First-principles data

sX-LDA gives rhombohedral ordered In0.5Ga0.5P0.25Sb0.75 (space group No. 160) a computed band-gap energy of 0.00 eV. HISS gives orthorhombic Au3Cu3Hf3Ti2Zr (space group No. 35) (ε_[001] = +1.2%, uniaxial) a computed band-gap energy of 0.00 eV. hybrid DFT (HSE06) predicts that monoclinic CuGaHgTe3 (space group No. 8) has a computed band-gap energy of 0.50 eV. DFT (r2SCAN) gives monoclinic Ag4Al (space group No. 12) a computed band-gap energy of 0.00 eV. In experiments on unstrained Cu2MnSnSe4 (kesterite, I-4), the band gap is 0.88 eV (direct). DFT (r2SCAN) gives stannite Cu2MnSnSe4 (space group I-42m) (+2% biaxial strain in the (001) plane) a computed band-gap energy of 0.00 eV. hybrid DFT (HSE06) gives cubic P4Sn3 (space group No. 215) (same cell size and shape as Ge3P4) a computed band-gap energy of 0.58 eV. hybrid DFT (HSE06) predicts that rhombohedral Bi2FeLa6Ru (space group No. 160) has a computed band-gap energy of 0.00 eV. MN15-L predicts that tetragonal CaCdP4Sn2 (space group No. 82) has a computed band-gap energy of 1.47 eV. When As2Se3 (P21/c) is measured, the band gap is 2.1 eV (crystalline). rVV10 gives monoclinic As2Se3 (space group P21/c) a computed band-gap energy of 1.02 eV. HSE06+D3(BJ) predicts that monoclinic LiSe8 (space group No. 12) has a computed band-gap energy of 0.00 eV. DD-r²SCANH predicts that rhombohedral Cl6LiNa2Rh (space group No. 146) has a computed band-gap energy of 5.64 eV. hybrid DFT (HSE06) predicts that cubic GaIrMgTi (space group No. 216) has a computed band-gap energy of 1.65 eV.